{"compound": "interstitial nitrogen in a monoclinic HfO₂(001) stack between TaC(001) electrodes", "system": "interface 1, 2.0 Å from the electrode's surface plane, 7.5×10¹³ /cm²", "method": "LAK", "remark": "one site in one model; the defect moves or rebonds away from this site; another form of the defect shifts it differently; only its sign was checked against measurements", "change in n-type Schottky barrier height, ΔSBH_n (positive with rising EWF) [eV]": 0.42}
{"compound": "non-crystalline SiO₂ with 4.1 surface OH groups per square nanometer", "system": "SiH2I2 adsorbed, in-plane cell area 1.45 nm²", "method": "HSE06-D3(BJ)//r²SCAN+rVV10", "remark": "not checked against measurements; one patch of a glass that a learned potential made; the slab has a lower form", "E_ads of the molecule (negative = bound) [eV]": -0.96}
{"compound": "unsupported 8-cation-layer HfO₂ (1̄01) slab cleaved from the monoclinic P21/c phase", "system": "εxx = εyy = +3%, clean slab", "method": "r²SCAN+rVV10", "remark": "not checked against measurements", "average bond distance in metal layer 1 counting inward from the surface (mean of top and bottom) [angstrom]": 2.040, "average bond distance in metal layer 2 counting inward from the surface (mean of top and bottom) [angstrom]": 2.140, "average bond distance in metal layer 3 counting inward from the surface (mean of top and bottom) [angstrom]": 2.171, "average bond distance in metal layer 4 counting inward from the surface (mean of top and bottom) [angstrom]": 2.143}
{"compound": "an isolated pair of neutral In and Sb atoms", "system": "lowest electronic state found, classical scattering by the repulsive part of the potential, by centre-of-mass energy", "method": "scalar-relativistic r²SCAN", "remark": "not checked against measurements", "momentum-transport cross section for collisions at 100 eV [Å²]": 5.44, "momentum-transport cross section for collisions at 300 eV [Å²]": 3.59, "momentum-transport cross section for collisions at 1000 eV [Å²]": 2.05, "momentum-transport cross section for collisions at 3000 eV [Å²]": 1.11}